Simulation summary

DFT (PBEsol) gives rhombohedral Ca1 Cs1 I1 O6 Sr1 in R3 an average volume per atom of 17 Å3/atom.